Simulation summary

crystal	space group	case	theory	remark	highest phonon wavenumber at q = 0 (without LO–TO splitting) [cm^-1]
monoclinic ordered CdSnAs0.5Sb1.5	C2, no. 5	-1.5% [100] uniaxial strain	GGA-PBEsol	without LO-TO splitting	208
BaLa2Ru	R3m	-	GGA-PBEsol	without LO-TO splitting	135